Simulation summary

formula; space group; method; lattice constant a [Å]; lattice constant b [Å]; lattice constant c [Å]; density [g/cm³]; mean distance to the nearest neighbour [Å]; β of the conventional cell [°]
Mg2CdZnS2O2; Pm; r2SCAN; 5.880; 3.707; 6.268; 3.922; 2.100; 91.84